DFT results

We ran r²SCAN+rVV10 on AcSeS (P21/c) and found that its band centre from the valence band top (filled shells, S 3p) is -2.83 eV. When CsKNbSe2S (C2/m) is calculated with r²SCAN+rVV10, the band centre from the valence band top (filled shells, Se 4p) is -2.32 eV, the electrons per atom (filled shells, S 3p) is 4.6 and the band centre from the valence band top (filled shells, S 3p) is -3.54 eV. When LiBaHoTe3 (Cmcm) is calculated with r²SCAN+rVV10, the band centre from the valence band top (filled shells, Te 5p) is -1.86 eV. When the rubidium magnesium neptunium sulfide Rb2MgNp2S6 (C2/m) is calculated with r²SCAN+rVV10, the band centre from the valence band top (filled shells, S 3p) is -1.93 eV. When the cadmium neptunium iodide CdNpI6 (P-31m) is calculated with r²SCAN+rVV10, the band centre from the valence band top (filled shells, I 5p) is -1.49 eV. When the rubidium barium protactinium telluride Rb3Ba2PaTe6 (C2/m) is calculated with r²SCAN+rVV10, the band centre from the valence band top (filled shells, Pa 5f) is -0.58 eV, the electrons per atom (filled shells, Te 5s) is 1.8, the band centre from the valence band top (filled shells, Te 5s) is -9.39 eV, the electrons per atom (filled shells, Te 5p) is 4.9 and the band centre from the valence band top (filled shells, Te 5p) is -1.03 eV. When AgInSnSe4 (I-4) is calculated with r²SCAN+rVV10, the band centre from the valence band top (filled shells, Sn 5s) is -7.91 eV, the electrons per atom (filled shells, Sn 5p) is 2.0, the electrons per atom (filled shells, Se 4p) is 4.5 and the band centre from the valence band top (filled shells, Se 4p) is -2.39 eV. We ran r²SCAN on KLaZnS3 (Pnma) and found that its band centre from the valence band top (filled shells, Zn 3d) is -6.07 eV, its electrons per atom (filled shells, S 3p) is 5.0 and its band centre from the valence band top (filled shells, S 3p) is -1.66 eV. We ran r²SCAN+U on the rubidium plutonium bromide Rb3PuBr6 (P21/c) and found that its band centre from the valence band top (filled shells, Br 4p) is -1.89 eV. When Rb4SiTe4 (P42/nmc) is calculated with r²SCAN+rVV10, the band centre from the valence band top (filled shells, Te 5p) is -1.08 eV. When AgSbBr6 (P42/m) is calculated with r²SCAN+rVV10, the band centre from the valence band top (filled shells, Br 4p) is -2.07 eV. We ran r²SCAN+rVV10 on KAuPuS3 (Cmcm) and found that its band centre from the valence band top (filled shells, Pu 5f) is -1.37 eV, its electrons per atom (filled shells, S 3p) is 4.6 and its band centre from the valence band top (filled shells, S 3p) is -2.69 eV. When KCrP2Se7 (C2) is calculated with r²SCAN+rVV10, the band centre from the valence band top (filled shells, Se 4p) is -2.44 eV. We ran r²SCAN on the gallium vanadium molybdenum sulfide Ga3V8Mo4S24 (P1) and found that its band centre from the valence band top (filled shells, Mo 4d) is -2.84 eV, its electrons per atom (filled shells, S 3p) is 4.5 and its band centre from the valence band top (filled shells, S 3p) is -3.47 eV. We ran r²SCAN on CmZn3As3 (R-3) and found that its band centre from the valence band top (filled shells, As 4s) is -11.04 eV, its electrons per atom (filled shells, As 4p) is 4.3 and its band centre from the valence band top (filled shells, As 4p) is -2.84 eV. When Ga2AsSe4 (P4/nnc) is calculated with r²SCAN+rVV10, the band centre from the valence band top (filled shells, As 4p) is -3.38 eV, the electrons per atom (filled shells, Se 4p) is 4.4 and the band centre from the valence band top (filled shells, Se 4p) is -2.57 eV.